Computed values

crystal & symmetry & method & result \\
\hline
triclinic C9H11Cu2N15 & P-1 & r2SCAN+rVV10 & number of 1s electrons per hydrogen atom in filled states 0.7; occupied H 1s band center relative to the valence band maximum -7.35 eV \\
TlLu2F7 & Cmmm & r2SCAN shifted to the HSE06 gap & index of refraction along a at a wavelength of 589 nm 1.60; b-axis refractive index at 589 nm 1.61; nc(589 nm) 1.61 \\
hexagonal Ca3NiGa3Ge2 & P-62m & r2SCAN & elastic stiffness C11 114 GPa; elastic stiffness C12 38.1 GPa; elastic stiffness C13 40.6 GPa; elastic stiffness C33 136 GPa; elastic stiffness C44 62.5 GPa \\
trigonal ZnPt2Se3 & P-3m1 & r2SCAN & ρλ product along the least favorable axis 145 ×10⁻¹⁶ Ω m² \\
hexagonal Ti4AuSiC2 & P-6m2 & r2SCAN & imaginary part of the interband dielectric function at 3 eV 13; imaginary part of the interband dielectric function at 5 eV 12 \\
monoclinic Tl2Pb2TeO6 & C2/m & r2SCAN & E_hull 76 meV atom⁻¹; E_coh 3.70 eV per atom; crystal density 8.20 g/cm^3; ΔHf (incl. SOC) -0.964 eV per atom \\
monoclinic K3PuF6 & P21/c & HSE06 & calculated band gap Eg 3.69 eV \\
C14H16CuN6S2 & Cmc21 & r2SCAN+rVV10 & net magnetic moment μ 0.03 μB/atom \\